Simulation summary

FeCo3Pt in P21/m, (010) surface, 7.2 Å film by EV93 -> density of states within about 0.2 eV of the Fermi energy 0.986 states/eV per atom, spin polarization near EF -72.94 %, maximum local spin moment 3.044 μB